When La7Rh5 (C2/m, No. 12) is calculated with r²SCAN, the imaginary dielectric function ε2 (interband only) at 0.5 eV is 56, the imaginary dielectric function ε2 (interband only) at 0.75 eV is 37, the imaginary dielectric function ε2 (interband only) at 1 eV is 28, the imaginary dielectric function ε2 (interband only) at 1.25 eV is 23, the imaginary dielectric function ε2 (interband only) at 1.5 eV is 23 and the imaginary dielectric function ε2 (interband only) at 2 eV is 21. We ran r²SCAN on Mg2Al (P-62m) and found that its imaginary dielectric function ε2 (interband only) at 3 eV is 6.2 and its imaginary dielectric function ε2 (interband only) at 5 eV is 1.1.